Simulation summary

At the r²SCAN level, AgO6Y3 in No. 2 shows an elastic constant (C24) of -7.6 GPa, an elastic constant (C25) of -10.4 GPa, an elastic constant (C26) of 12.6 GPa, an elastic constant (C34) of -6.0 GPa, an elastic constant (C35) of -25.5 GPa and an elastic constant (C36) of -3.9 GPa. According to r²SCAN, PdZn6Zr2 in No. 164 has an elastic constant (C11) of 179 GPa, an elastic constant (C12) of 73.3 GPa, an elastic constant (C13) of 102 GPa, an elastic constant (C33) of 151 GPa, an elastic constant (C44) of 43.0 GPa and an elastic constant (C14) of 25.5 GPa. According to r²SCAN, LaCuGa2 in Cmmm has an elastic constant (C11) of 157 GPa, an elastic constant (C12) of 58.8 GPa, an elastic constant (C13) of 39.4 GPa, an elastic constant (C22) of 135 GPa, an elastic constant (C23) of 70.2 GPa and an elastic constant (C33) of 121 GPa. According to r2SCAN+U, MgO8V4 in No. 5 has an elastic constant (C46) of -2.5 GPa. At the r²SCAN level, La3Pt2Si4 in C2/m shows an elastic constant (C44) of 50.1 GPa, an elastic constant (C55) of 60.5 GPa, an elastic constant (C66) of 51.1 GPa, an elastic constant (C15) of -17.4 GPa, an elastic constant (C25) of -11.1 GPa and an elastic constant (C35) of -20.9 GPa. At the r2SCAN+U level, Sc2AlCrO6 in R3 shows an elastic constant (C11) of 377 GPa, an elastic constant (C12) of 176 GPa, an elastic constant (C13) of 123 GPa, an elastic constant (C33) of 265 GPa, an elastic constant (C44) of 111 GPa and an elastic constant (C14) of 3.1 GPa. At the r²SCAN level, monoclinic C2Ca-III shows an elastic constant (C46) of -1.1 GPa. According to r²SCAN, N3PSi in No. 9 has an elastic constant (C46) of -1.3 GPa. According to r²SCAN, GaLaZn2 in No. 38 has an elastic constant (C44) of 39.4 GPa, an elastic constant (C55) of 37.0 GPa and an elastic constant (C66) of 35.1 GPa. At the r²SCAN level, I6InO18Rb3 in No. 2 shows an elastic constant (C24) of 2.6 GPa, an elastic constant (C25) of -2.4 GPa, an elastic constant (C26) of 1.6 GPa, an elastic constant (C34) of -0.3 GPa, an elastic constant (C35) of 1.3 GPa and an elastic constant (C36) of 6.1 GPa. According to r²SCAN, PtSn2 in No. 58 has an elastic constant (C44) of 21.5 GPa, an elastic constant (C55) of 43.9 GPa and an elastic constant (C66) of 60.8 GPa. According to r2SCAN+rVV10, In2Se5 in Cc has an elastic constant (C46) of -0.2 GPa. According to r²SCAN, As4Hf2Pd4Zr in No. 6 has an elastic constant (C11) of 177 GPa, an elastic constant (C12) of 104 GPa, an elastic constant (C13) of 90.0 GPa, an elastic constant (C22) of 202 GPa, an elastic constant (C23) of 113 GPa and an elastic constant (C33) of 244 GPa. According to r2SCAN+rVV10, Ir2SeTe3Y6 in No. 12 has an elastic constant (C46) of -4.3 GPa. At the r²SCAN level, C6Cs2KN6Rh in No. 14 shows an elastic constant (C11) of 19.7 GPa, an elastic constant (C12) of 16.0 GPa, an elastic constant (C13) of 10.7 GPa, an elastic constant (C22) of 28.3 GPa, an elastic constant (C23) of 10.3 GPa and an elastic constant (C33) of 24.7 GPa. According to r²SCAN, S5Se2Y5 in No. 12 has an elastic constant (C46) of 1.0 GPa. At the r2SCAN+rVV10 level, BiTe2Br4 in P-1 shows an elastic constant (C44) of 5.8 GPa, an elastic constant (C55) of 6.3 GPa, an elastic constant (C66) of 6.7 GPa, an elastic constant (C14) of 0.7 GPa, an elastic constant (C15) of 2.8 GPa and an elastic constant (C16) of 0.8 GPa. At the r²SCAN level, AgZnF5 in P-1 shows an elastic constant (C45) of -7.9 GPa, an elastic constant (C46) of 4.3 GPa and an elastic constant (C56) of -18.7 GPa. At the r²SCAN level, Sc4NiCu3 in P4/mmm shows an elastic constant (C11) of 153 GPa, an elastic constant (C12) of 72.9 GPa, an elastic constant (C13) of 77.2 GPa, an elastic constant (C33) of 146 GPa, an elastic constant (C44) of 48.2 GPa and an elastic constant (C66) of 47.8 GPa. According to r2SCAN+U, V3O4F2 in Pc has an elastic constant (C44) of 93.2 GPa, an elastic constant (C55) of 90.7 GPa, an elastic constant (C66) of 137 GPa, an elastic constant (C15) of 1.5 GPa, an elastic constant (C25) of 0.3 GPa and an elastic constant (C35) of -5.3 GPa. At the r2SCAN+U level, Ca2CoO6Sb in No. 14 shows an elastic constant (C44) of 99.2 GPa, an elastic constant (C55) of 78.3 GPa, an elastic constant (C66) of -53.3 GPa, an elastic constant (C15) of -1.5 GPa, an elastic constant (C25) of -1.0 GPa and an elastic constant (C35) of 0.9 GPa. At the r²SCAN level, Pd4Sr3Zn4 in No. 71 shows an elastic constant (C11) of 73.9 GPa, an elastic constant (C12) of 38.5 GPa, an elastic constant (C13) of 53.6 GPa, an elastic constant (C22) of 107 GPa, an elastic constant (C23) of 64.8 GPa and an elastic constant (C33) of 104 GPa. At the r2SCAN+rVV10 level, Au2BaS6Te2 in No. 2 shows an elastic constant (C44) of 4.5 GPa, an elastic constant (C55) of 6.7 GPa, an elastic constant (C66) of 12.1 GPa, an elastic constant (C14) of -5.0 GPa, an elastic constant (C15) of 2.5 GPa and an elastic constant (C16) of 0.6 GPa. According to r2SCAN+rVV10, C26H22Ag2F14O4S2 in No. 2 has an elastic constant (C11) of 22.2 GPa, an elastic constant (C12) of 8.2 GPa, an elastic constant (C13) of 8.6 GPa, an elastic constant (C22) of 21.8 GPa, an elastic constant (C23) of 10.5 GPa and an elastic constant (C33) of 30.3 GPa. At the r2SCAN+rVV10 level, ordered ZrSe1.5S0.5 in No. 31 shows an elastic constant (C11) of 120 GPa, an elastic constant (C12) of 25.8 GPa, an elastic constant (C13) of 8.8 GPa, an elastic constant (C22) of 120 GPa, an elastic constant (C23) of 8.9 GPa and an elastic constant (C33) of 34.4 GPa. At the r²SCAN level, AuIn8Y2 in No. 123 shows an elastic constant (C11) of 96.8 GPa, an elastic constant (C12) of 34.9 GPa, an elastic constant (C13) of 51.6 GPa, an elastic constant (C33) of 91.3 GPa, an elastic constant (C44) of 17.9 GPa and an elastic constant (C66) of 23.1 GPa. At the r2SCAN+rVV10 level, C22H19NOSe in No. 1 shows an elastic constant (C44) of 3.0 GPa, an elastic constant (C55) of 3.1 GPa, an elastic constant (C66) of 4.6 GPa, an elastic constant (C14) of 0.4 GPa, an elastic constant (C15) of 0.1 GPa and an elastic constant (C16) of -1.0 GPa. According to r²SCAN, CaS4Sc2 in No. 63 has an elastic constant (C11) of 159 GPa, an elastic constant (C12) of 44.9 GPa, an elastic constant (C13) of 41.1 GPa, an elastic constant (C22) of 128 GPa, an elastic constant (C23) of 56.8 GPa and an elastic constant (C33) of 128 GPa. At the r²SCAN level, Ge2NRu2Sr2 in No. 12 shows an elastic constant (C11) of 177 GPa, an elastic constant (C12) of 45.6 GPa, an elastic constant (C13) of 30.6 GPa, an elastic constant (C22) of 131 GPa, an elastic constant (C23) of 55.0 GPa and an elastic constant (C33) of 98.5 GPa. According to r²SCAN, Co3TaTi2 in No. 123 has an elastic constant (C11) of 292 GPa, an elastic constant (C12) of 115 GPa, an elastic constant (C13) of 129 GPa, an elastic constant (C33) of 279 GPa, an elastic constant (C44) of 92.1 GPa and an elastic constant (C66) of 86.3 GPa. At the r²SCAN level, ScSi3V4 in No. 38 shows an elastic constant (C44) of 82.6 GPa, an elastic constant (C55) of 103 GPa and an elastic constant (C66) of 65.0 GPa. According to r²SCAN, HfMgZn6 in No. 38 has an elastic constant (C11) of 188 GPa, an elastic constant (C12) of 67.3 GPa, an elastic constant (C13) of 44.6 GPa, an elastic constant (C22) of 141 GPa, an elastic constant (C23) of 63.2 GPa and an elastic constant (C33) of 159 GPa.